DFT results

When the band of the antisymmetric C-H stretch of CH3 bonded to Si (6 modes per cell) at the reacting site after the step N-H* + SiMe3(NMe2) → N-SiMe3* + HNMe2 on GaN(10-10), with one NH2 on each top Ga and one H on each top N (1.0 nm² cell) is calculated with DFT-PBEsol (remark: another conformer than in r2SCAN+rVV10; the product may have lower forms), the mean bond distance of the stretching bonds is 1.105 Å. When a Zn atom (bonded to 4 O at 1.93 to 1.99 Å) in amorphous Ga-Zn mixed oxide with a molar Ga-to-Zn ratio of 1:5 (defect-free, melt-quenched sample 3) is calculated with LAK on r2SCAN geometries (remark: such values missed their lab check; a learned potential made the glass; the sign means little, as η is near 1), the zinc-67 quadrupolar coupling C_Q is 14.2 MHz. When an N atom (bonded to 3 Ga at 1.87 to 1.88 Å; 3.6 Å from the defect's centre; 0.8 Å into the GaN from the interface at the N face (000-1) of GaN) at a Si dangling bond (backed by three N) (charge 0; spin moment 1 μB; 1.0 Å into the amorphous Si3N4 from the interface at the N face (000-1) of GaN) in a stack of polar-oriented GaN with Si$_3$N$_4$ overlayers is calculated with r2SCAN ΔSCF on HSE06 geometries (remark: atoms' shifts narrowly missed their lab check; one small model of the interface; the mean of any spin-split line), the defect-induced shift in the N 1s binding energy of the same atom is 0.00 eV. When the gas-phase insertion RhCl3 + SiHCl → Rh(SiHCl2)Cl2 is calculated with PW6B95-D3(BJ)//ωB97X-D3(BJ) (remark: the same calculation in ωB97M-V missed its lab check on transition metals' reaction enthalpies; a ground state's spin is unsure), the enthalpy change from reactants to products at 298 K is -371.5 kJ mol⁻¹.